HoClF2 (space group Pnma, #62) | G0W0 from r²SCAN (remark: 4f levels left out) | calculated Eg^QP (G₀W₀): 8.73 eV
SmZn12 (space group I4/mmm), (101) surface | r2SCAN (remark: on the first side of (101), next to Sm and Zn) | ΔE‡_diss(H2*, r²SCAN): 0.70 eV | Ea(H2(g) dissociative adsorption, r2SCAN): 0.472 eV | H2 dissociated-state energy with the fragments next to each other (r2SCAN meta-GGA): -0.08 eV | r²SCAN transition state energy for dissociative chemisorption of H2: 0.47 eV
ThMn12-type titanium beryllide, (101) slab | r2SCAN (remark: on the first side of (101), with the saddle 0.24 eV below the gas) | Ea(H2(g) dissociative adsorption, r2SCAN): 0 eV
β-lead(II) oxide, Cu substitutional on Pb (Cu_Pb) | the study of a defect (r²SCAN+rVV10, along one configuration coordinate) | defect emission linewidth (FWHM) at T = 300 K: 0.54 eV | Huang-Rhys factor of the defect: 12.8
hexagonal YGaO3 (space group P63cm, #185), (11-20) slab | r2SCAN | surface energy σ: 0.89 J/m2
Mo6GaGe (space group Pm-3), (312) surface | r2SCAN | surface energy σ: 2.85 J/m2
CdGaON (space group Pca21, #29) | HSE06 | magnetization M: 0.00 μB per atom
Sr3W2O9 (space group C2/c, #15), F interstitial (F_i) | r2SCAN (remark: with the framework broken) | F binding energy (one added atom): 1.00 eV
Hf4InC3 (space group P63/mmc, #194) | r2SCAN | calculated density: 11.93 g/cm3 | E_compound − E_competing phases: 0 meV atom⁻¹ | cohesive energy of the solid: 7.31 eV per atom | electronic DOS g(EF): 0.19 per eV per atom
ordered Mg0.6Hg0.4Se (space group C2, #5), (101) slab | r²SCAN+rVV10 | ionization potential (IP): 6.10 eV
RbCu4S3 (space group P4/mmm) | r2SCAN | bulk modulus B0: 51 GPa
ScPd5 (space group P6/mmm, #191) | r2SCAN | magnetization M: 0.00 μB per atom
calcium tellurate (space group Pbcn, #60) | r²SCAN+rVV10 | shear modulus: 43 GPa | tensile modulus: 114 GPa
In5P3S3 (space group Cm, #8) | G0W0 with spin-orbit coupling | calculated bandgap: 1.95 eV
Pr2Co2Al (space group Immm, #71) | PBEsol | enthalpy of formation: -0.20 eV per atom
Ca2HgZnSe4 (space group I-42m, #121) | r2SCAN | r2SCAN high-frequency relative permittivity: 5.60